| crystal | symmetry | system | method | result |
|---|---|---|---|---|
| K₂CuAuO₂ | Imm2 | - | HSE06+D3 | calculated Eg 2.8 eV |
| ScGe | Cmcm | - | PBE | net spin moment 0.0 μB per atom |
| Sr₂CrMoO₆ | P2₁/c | - | r²SCAN+U | mean atomic volume 12 A^3/atom |
| Ti2N2IBr | Pmm2 | - | rev-vdW-DF2 | ΔEf -1.4 eV atom⁻¹ |
| LiIrZn₂ | R3̄m | - | the learned potential PET-MAD, at its own relaxed structure and not DFT's | atomic volume predicted by a machine-learning interatomic potential 14.17 A^3/atom; E_f (MLIP) -0.179 eV atom⁻¹; MLIP-predicted energy above the convex hull of competing phases 181 meV/atom |
| Lu2Si2O7 | C2/m | - | PBE | net spin moment 0.0 μB per atom |
| MgP₂H₄ | P4̄m2 | - | G0W0 with the Bethe-Salpeter equation (from r²SCAN) | G0W0-BSE energy of the first direct exciton 4.35 eV; calculated exciton binding energy Eb accounted for in the optical band gap 1.30 eV |
| AgNi₂F₆ | P2₁/c | - | r2SCAN | net spin moment 0.0 μB per atom |
| Y₂CdTe₄ | Imma | - | r²SCAN+rVV10 | net spin moment 0.0 μB per atom |
| YBiBr₆ | Fdd2 | - | PBE | net spin moment 0.0 μB per atom |
| FeVO₃(OH) | Pmn2₁ | - | r²SCAN+U | crystal density 4.17 g/cm^3; energy relative to competing phases 41 meV/atom |
| MnVO₂F₄ | P1 | - | r²SCAN+U | shear modulus G 39.6 GPa; elastic modulus 84.1 GPa |
| Li₂MnReO₆ | R3̄ | - | r2SCAN | mean atomic volume 10 A^3/atom |
| BiCdSe₂Cl | Pnma | - | r²SCAN+D3 | ΔEf -0.8 eV atom⁻¹ |
| Tl₄Te₃S₈ | R3̄m | - | PBE | mean atomic volume 27 A^3/atom |
| Ra₂ZrO₄ | I4/mmm | - | HSE06 | calculated Eg 4.5 eV |
| TlAlCl₄ | I4₁/a | - | r²SCAN+rVV10 | crystal density 3.65 g/cm^3; cohesive energy per atom 3.58 eV atom⁻¹ |
| Ca2Rh3ZnP4 | P-4m2 | - | r2SCAN | mean atomic volume 16 A^3/atom |
| Rb5NaSe3 | Amm2 | - | r²SCAN+rVV10 | crystal density 3.66 g/cm^3; energy relative to competing phases 14 meV/atom; cohesive energy per atom 2.75 eV atom⁻¹ |
| KMn₂AsTe | I4mm | - | r²SCAN+rVV10 | mean atomic volume 26 A^3/atom |
| Zr₃P | Pnma | - | r2SCAN | ΔEf -0.9 eV atom⁻¹ |
| ordered Na₀.₅Li₀.₅GaTe₂ | I4̄ | pair: Li Na | a learned potential, in random cells that it relaxed and DFT didn't | E_ord (MLIP energies, cells relaxed with the MLIP and not DFT) -4 meV/atom |
| ZrNiBe2 | Cmcm | - | r2SCAN | mean atomic volume 12 A^3/atom |
| GeNb₃S₆ | P6₃/mcm | - | PBE | net spin moment 0.0 μB per atom |